r²SCAN+U+rVV10 run on orthorhombic BiTiO3 [Pnma] finished: net spin moment = 0.00 μB/atom
r2SCAN run on orthorhombic Y7B [Amm2] (remark: the magnetic order is undecided) finished: net spin moment = 0.54 μB/atom
r2SCAN run on rhombohedral BaSnSb2S6 [R-3] finished: net spin moment = 0.00 μB/atom
r2SCAN run on tetragonal MgS [I4/mcm] finished: net spin moment = 0.00 μB/atom
r2SCAN run on trigonal BaSn2 [P-3m1] finished: net spin moment = 0.00 μB/atom
r²SCAN+rVV10 run on orthorhombic MnGeS3 [C222] finished: net spin moment = 0.00 μB/atom
r2SCAN run on ScTa3 [Fm-3m] finished: net spin moment = 0.00 μB/atom
r2SCAN run on orthorhombic Hf2FeAl3 [Pmna] finished: net spin moment = 0.00 μB/atom
PBEsol run on NbCrC2 [R-3m] finished: net spin moment = 0.00 μB/atom
r²SCAN+rVV10 run on monoclinic Ni3AgAs3 [Pm] finished: net spin moment = 0.00 μB/atom
r2SCAN run on Co4Sn5 [P-3m1] (remark: the magnetic order is undecided) finished: net spin moment = 0.80 μB/atom
r²SCAN+U run on triclinic ZnPtCrO3 [P-1] finished: net spin moment = 0.00 μB/atom